## Ti$_6$CN (C2/m)
r2SCAN results
formation energy per atom: -0.77 eV atom⁻¹

## Hg3PaCl6 (C2/m)
r2SCAN+rVV10 results
formation energy per atom: -1.45 eV atom⁻¹

## Zr-Ru-Pt compound Zr$_6$RuPt (I4/mmm)
r2SCAN results
formation energy per atom: -0.41 eV atom⁻¹

## Na2Tl2IrO6 (C2/m)
r2SCAN results
formation energy per atom: -1.12 eV atom⁻¹

## Ca-La-Tl compound Ca$_3$LaTl$_4$ (R-3m)
r2SCAN results
formation energy per atom: -0.54 eV atom⁻¹

## Pb$_2$CdS$_3$ (lead cadmium sulfide) (Imm2)
r2SCAN+rVV10 results
formation energy per atom: -0.67 eV atom⁻¹

## Zr2RhSi (Pmc21)
r2SCAN results
formation energy per atom: -0.89 eV atom⁻¹

## LaBiO$_2$Cl$_2$ (P4mm)
r2SCAN results
formation energy per atom: -2.45 eV atom⁻¹

## PbNi$_3$(P$_2$O$_7$)$_2$ (P2$_1$/c)
r2SCAN+U results
formation energy per atom: -2.15 eV atom⁻¹

## YPdZn4 (Cmcm)
r2SCAN results
formation energy per atom: -0.40 eV atom⁻¹

## UMo13P9 (P-6m2)
r2SCAN results
formation energy per atom: -0.60 eV atom⁻¹

## Nb2Co3Ir3 (Amm2)
r2SCAN results
formation energy per atom: -0.36 eV atom⁻¹

## KNa$_2$ZnF$_5$ (potassium sodium zinc fluoride) (Immm)
r2SCAN results
formation energy per atom: -2.84 eV atom⁻¹

## Ce$_2$AgBr$_8$ (cerium silver bromide) (C2/m)
r2SCAN+rVV10 results
formation energy per atom: -1.66 eV atom⁻¹

## Mn-Pt-Cu compound Mn$_2$Pt$_3$Cu (Pmmm)
r2SCAN results
formation energy per atom: -0.58 eV atom⁻¹

## Y-Mn-Al compound YMnAl$_2$ (Cmcm)
r2SCAN results
formation energy per atom: -0.41 eV atom⁻¹

## Na$_4$Sc$_3$CrSe$_8$ (sodium scandium chromium selenide) (R-3m)
r2SCAN results
formation energy per atom: -1.64 eV atom⁻¹

## C$_3$H$_6$BrLiN$_2$ (P2$_1$/c)
r2SCAN+rVV10 results
formation energy per atom: -0.29 eV atom⁻¹

## Ca-Hf-Ir compound CaHf$_2$Ir$_2$ (I4/mmm)
r2SCAN results
formation energy per atom: -0.83 eV atom⁻¹

## TlLaSnCl6 (P-31c)
r2SCAN+rVV10 results
formation energy per atom: -1.86 eV atom⁻¹

## K4US5 (#79)
r2SCAN+rVV10 results
formation energy per atom: -1.47 eV atom⁻¹

## K$_3$Ac$_2$NpTe$_6$ (potassium actinium neptunium telluride) (C2/m)
r2SCAN+rVV10 results
formation energy per atom: -1.65 eV atom⁻¹

## Sc-Hf-Au compound ScHfAu$_2$ (P4/mmm)
r2SCAN results
formation energy per atom: -0.64 eV atom⁻¹

## Hf-Pd-Au compound HfPd$_2$Au$_4$ (C2/m)
r2SCAN results
formation energy per atom: -0.45 eV atom⁻¹

## Cs$_2$KCeCl$_6$ (cesium potassium cerium chloride) (Fm-3m)
r2SCAN+U results
formation energy per atom: -2.46 eV atom⁻¹

## In12Sn3Sb (P4/mmm)
r2SCAN results
formation energy per atom: 0.06 eV atom⁻¹

## RbPbVCl$_6$ (rubidium lead vanadium chloride) (P312)
r2SCAN+U+rVV10 results
formation energy per atom: -1.60 eV atom⁻¹

## NdCo2Ge2 (#139)
r2SCAN results
formation energy per atom: -0.55 eV atom⁻¹

## Li-Pd-Al compound LiPdAl$_2$ (Fm-3m)
r2SCAN results
formation energy per atom: -0.65 eV atom⁻¹

## NaLi$_2$TlCl$_6$ (sodium lithium thallium chloride) (R3)
r2SCAN results
formation energy per atom: -1.59 eV atom⁻¹

## Sc2CuAg (P4/mmm)
r2SCAN results
formation energy per atom: -0.27 eV atom⁻¹

## Zr-Rh-In compound ZrRh$_3$In$_2$ (Cmmm)
r2SCAN results
formation energy per atom: -0.72 eV atom⁻¹